Simulation summary

crystal  symmetry  functional  result
rhombohedral Sb$_2$Te$_3$  -  r2SCAN+rVV10  α$_V$/3 at room temperature (r2SCAN, full QHA) 18.4 10⁻⁶/K; fraction of the positive contribution to thermal expansion canceled by modes with negative Grüneisen parameters at room temperature (r2SCAN) 1 %
ScAuGe  P63mc  r2SCAN meta-GGA  α$_V$/3 at room temperature (r2SCAN, full QHA) 13.5 10⁻⁶/K; fraction of the positive contribution to thermal expansion canceled by modes with negative Grüneisen parameters at room temperature (r2SCAN) 0.00 %
Heusler ScPd2Sn  Fm-3m  r2SCAN+rVV10  α$_V$/3 at room temperature (r2SCAN, full QHA) 17.5 10⁻⁶/K; fraction of the positive contribution to thermal expansion canceled by modes with negative Grüneisen parameters at room temperature (r2SCAN) 0.00 %
ZrMgN$_2$  I4$_1$/amd  r2SCAN meta-GGA  α$_V$/3 at room temperature (r2SCAN, full QHA) 10.0 10⁻⁶/K; fraction of the positive contribution to thermal expansion canceled by modes with negative Grüneisen parameters at room temperature (r2SCAN) 0.00 %; minimum eigenvalue of the thermal expansion tensor at room temperature calculated with r2SCAN 7.6 10⁻⁶/K; largest principal thermal expansion coefficient at room temperature calculated with r2SCAN 13.3 10⁻⁶/K
Zr$_3$ScN$_4$  Pm$\bar{3}$m  r2SCAN meta-GGA  α$_V$/3 at room temperature (r2SCAN, full QHA) 6.8 10⁻⁶/K; fraction of the positive contribution to thermal expansion canceled by modes with negative Grüneisen parameters at room temperature (r2SCAN) 0.00 %
Ti$_2$ScN$_3$  P$\bar{3}$m1  r2SCAN meta-GGA  α$_V$/3 at room temperature (r2SCAN, full QHA) 7.4 10⁻⁶/K; fraction of the positive contribution to thermal expansion canceled by modes with negative Grüneisen parameters at room temperature (r2SCAN) 0.00 %
V$_5$B$_6$  Cmmm  r2SCAN meta-GGA  α$_V$/3 at room temperature (r2SCAN, full QHA) 5.4 10⁻⁶/K; fraction of the positive contribution to thermal expansion canceled by modes with negative Grüneisen parameters at room temperature (r2SCAN) 0.00 %
Bi$_2$Ba$_2$O$_2$Te$_3$  C2/m  r2SCAN+rVV10  α$_V$/3 at room temperature (r2SCAN, full QHA) 17.4 10⁻⁶/K; fraction of the positive contribution to thermal expansion canceled by modes with negative Grüneisen parameters at room temperature (r2SCAN) 0.00 %
gamma-Mg$_2$GeO$_4$  -  r2SCAN meta-GGA  α$_V$/3 at room temperature (r2SCAN, full QHA) 6.9 10⁻⁶/K; fraction of the positive contribution to thermal expansion canceled by modes with negative Grüneisen parameters at room temperature (r2SCAN) 0.00 %
In2SbP  I-42d  r2SCAN meta-GGA  α$_V$/3 at room temperature (r2SCAN, full QHA) 5.8 10⁻⁶/K; fraction of the positive contribution to thermal expansion canceled by modes with negative Grüneisen parameters at room temperature (r2SCAN) 18 %
Sn$_2$GaGd  P4/mmm  r2SCAN meta-GGA  α$_V$/3 at room temperature (r2SCAN, full QHA) 20.5 10⁻⁶/K; fraction of the positive contribution to thermal expansion canceled by modes with negative Grüneisen parameters at room temperature (r2SCAN) 0.00 %
ordered GaSb$_{0.25}$As$_{0.75}$  P$\bar{4}$3m  r2SCAN meta-GGA  α$_V$/3 at room temperature (r2SCAN, full QHA) 7.1 10⁻⁶/K; fraction of the positive contribution to thermal expansion canceled by modes with negative Grüneisen parameters at room temperature (r2SCAN) 7 %
MoZn7  Fm-3m  r2SCAN meta-GGA  α$_V$/3 at room temperature (r2SCAN, full QHA) 17.3 10⁻⁶/K; fraction of the positive contribution to thermal expansion canceled by modes with negative Grüneisen parameters at room temperature (r2SCAN) 0.00 %
Au$_3$Ag$_2$  P4/m  r2SCAN meta-GGA  α$_V$/3 at room temperature (r2SCAN, full QHA) 21.7 10⁻⁶/K; fraction of the positive contribution to thermal expansion canceled by modes with negative Grüneisen parameters at room temperature (r2SCAN) 0.00 %
monoclinic NbAlO$_4$  -  r2SCAN meta-GGA  α$_V$/3 at room temperature (r2SCAN, full QHA) 3.5 10⁻⁶/K; fraction of the positive contribution to thermal expansion canceled by modes with negative Grüneisen parameters at room temperature (r2SCAN) 13 %
GaVTiC  P$\bar{3}$m1  r2SCAN meta-GGA  α$_V$/3 at room temperature (r2SCAN, full QHA) 8.2 10⁻⁶/K; fraction of the positive contribution to thermal expansion canceled by modes with negative Grüneisen parameters at room temperature (r2SCAN) 0.00 %; minimum eigenvalue of the thermal expansion tensor at room temperature calculated with r2SCAN 5.7 10⁻⁶/K; largest principal thermal expansion coefficient at room temperature calculated with r2SCAN 9.0 10⁻⁶/K
Th2Zn17-type Al$_2$Fe$_{15}$Sm$_2$  -  r2SCAN meta-GGA  α$_V$/3 at room temperature (r2SCAN, full QHA) 12.2 10⁻⁶/K; fraction of the positive contribution to thermal expansion canceled by modes with negative Grüneisen parameters at room temperature (r2SCAN) 0.00 %
NaCl-type YSb  -  r2SCAN meta-GGA  α$_V$/3 at room temperature (r2SCAN, full QHA) 10.6 10⁻⁶/K; fraction of the positive contribution to thermal expansion canceled by modes with negative Grüneisen parameters at room temperature (r2SCAN) 1 %
BeMgSi$_2$As$_4$  I$\bar{4}$  r2SCAN meta-GGA  α$_V$/3 at room temperature (r2SCAN, full QHA) 5.7 10⁻⁶/K; fraction of the positive contribution to thermal expansion canceled by modes with negative Grüneisen parameters at room temperature (r2SCAN) 11 %; minimum eigenvalue of the thermal expansion tensor at room temperature calculated with r2SCAN 3.9 10⁻⁶/K; largest principal thermal expansion coefficient at room temperature calculated with r2SCAN 6.5 10⁻⁶/K
Mn3Co8Si5  Pm-3m  r2SCAN meta-GGA  α$_V$/3 at room temperature (r2SCAN, full QHA) 9.0 10⁻⁶/K; fraction of the positive contribution to thermal expansion canceled by modes with negative Grüneisen parameters at room temperature (r2SCAN) 0.00 %